First-principles data

SnGe$_7$Se$_3$Te$_5$ (Pm), neutral Ge vacancy (V$_{\mathrm{Ge}}$) (site 1 of 7), 32-atom supercell | r2SCAN | mean outward shift of the defect site's first shell of neighbours: 0.084 Å | largest shift of a host atom: 0.391 Å
CaCrF$_5$ (C2/c) | HSE06 | mean distance from Cr to its 6 nearest neighbours: 1.914 Å
AgSn$_2$Sb (R$\bar{3}$m) | HSE06 | calculated band gap: 0.00 eV
LaAu3 (P63/mmc) | HSEsol | density of states within about 0.4 eV of the Fermi level: 0.337 states/eV per atom | shear modulus (Hill average): 22.14 GPa | Young's modulus (Hill average): 61.64 GPa | elastic constant C11: 101.9 GPa | elastic constant C12: 80.20 GPa | elastic constant C13: 87.76 GPa
Ga$_3$P$_2$As (P6$_3$mc), Cd replacing Ga (Cd$_{\mathrm{Ga}}$) (next to 1 As and 3 P), 1 of 24 replaced | TASK (remark: doubtful: the moment doesn't fit the electron count, so bands are partly filled on this k-mesh) | net spin moment of the cell: 0.553 μB | largest spin moment on one atom: 0.054 μB
MgLaCoAl2 (P4/mmm), Ni substituting for Co, 1 in 8 | HSE06 | density of states within about 0.4 eV of the Fermi level: 0.301 states/eV per atom
Sr2Ca2SiGe3N4 (Pm) | PBEsol | formation energy: -0.73 eV per atom
GeSi8C (Imm2), P substituting for Si (site 5 of 8), 1 in 40 | PBEsol | density of states within about 0.4 eV of the Fermi level: 0.142 states/eV per atom
Tl$_4$C$_2$Se$_5$S (P1) | HSE06 (remark: doubtful: it includes the strain energy of another functional's geometry) | energy of mixing from Tl2CS3 and Tl2CSe3 in the C2/c structure: -2.082 meV/atom
BaSrZr$_2$As$_4$O$_{16}$ (C2/m) | MACE-MPA-0 (machine-learned potential) | formation energy: -2.33 eV per atom
MgCdZn$_2$Te$_4$ (P3m1), Se replacing Te (Se$_{\mathrm{Te}}$) (next to 4 Zn), 1 of 16 replaced | HSE06 | calculated widest gap near the Fermi level: 1.803 eV | calculated gap between filled and empty levels: 1.803 eV
Ca2MnI6 (P-31m), sheet, 2 layers | HSE06 | ionization potential: 6.98 eV